We ran transition-state theory on rev-vdW-DF2//r2SCAN+rVV10 on dicarbonyl(cyclopentadienyl)(ethyl)ruthenium adsorbed on a full inhibitor layer of acetic acid (bound by AcOH + OH* → C2H3O2* + H2O; 3.4 per nm²) on non-crystalline SiO2 with 4.1 surface OH groups per square nanometer (1.45 nm² periodic slab model) (remark: not checked against measurements; one patch of a glass that a learned potential made; the slab has a lower form; with estimated vibrations) and found that its Arrhenius activation energy of molecular desorption (250 °C) is 0.54 eV, its log10 of the rate constant of molecular desorption in s⁻¹ (150 °C) is 11.5 and its log10 of the rate constant of molecular desorption in s⁻¹ (250 °C) is 12.7.

We ran transition-state theory on r2SCAN+rVV10 on (2,4-dimethylpentadienyl)(ethylcyclopentadienyl)ruthenium adsorbed on a full inhibitor layer of 3-hexyne (bound by hexyne → C6H9* + ½ H2; 2.7 per nm²), less one molecule per cell, on bare Cu(111) slab (1.48 nm² periodic slab model) (remark: not checked against measurements; with estimated vibrations) and found that its Arrhenius activation energy of molecular desorption (250 °C) is 0.83 eV, its log10 of the prefactor of molecular desorption in s⁻¹ (250 °C) is 18.9, its log10 of the rate constant of molecular desorption in s⁻¹ (150 °C) is 8.9, its log10 of the rate constant of molecular desorption in s⁻¹ (250 °C) is 10.9 and its log10 of the rate constant of molecular desorption in s⁻¹ (350 °C) is 12.1.